Simulation summary

Q: What does DFT (LDA) give for Y-substituted polar orthorhombic ZrO2 with Y on 6.25% of cation sites and 1.56% of the O sites vacant to compensate it ((001) film, biaxial strain ε = 0%, one Zr30Y2O63 quasirandom cell, lowest-lying unconstrained +P to −P path found, 32 f.u.) (remark: not checked against measurements)?
A: The ferroelectric switching barrier is 23.7 meV per formula unit.

Task: estimate the r2SCAN+rVV10 result for the 6-cation-layer rutile (P42/mnm) GeO2(101) slab in vacuum (2×1 lateral supercell (A = 46 Å²), top and bottom surfaces each carrying 1 H2O) (remark: not checked against measurements).
Answer: mean bond distance from surface OH to its 2 neighbouring cations 1.93 Å and mean Bader charge of surface μ_2-OH -0.60 e

Q: What does ωB97M-V/SMD//B3LYP-D4 with no outer waters give for the formation of [Ni(C4H4NO2)(H2O)5]⁺ from [Ni(H2O)6]²⁺ and C4H4NO2⁻ with release of H2O in aqueous solution (ligand, in any protonation state: succinimidate) (remark: this method missed its lab check; the method's mean absolute error on like measurements is 8.1 log units)?
A: The log stability constant (log₁₀ K) at 25 °C is 10.8 and the standard free energy of reaction (ΔG°_r, 25 °C) is -61.8 kJ/mol.

Task: estimate the r2SCAN+rVV10 result for polar orthorhombic (Pca21) Hf0.5Zr0.5O2 with Bi on 12.5% of the cation sites and compensating vacancies on 3.12% of the O sites (stress-free, one quasi-random Hf14Zr14Bi4O62 cell, uniform polarization reversal through the tetragonal structure) (remark: this method missed its lab check; real films switch at far lower fields).
Answer: intrinsic coercive field from the maximum slope of the switching path, forward 10.5 MV/cm and ideal coercive field from the steepest point of the switching energy profile, backward 8.5 MV/cm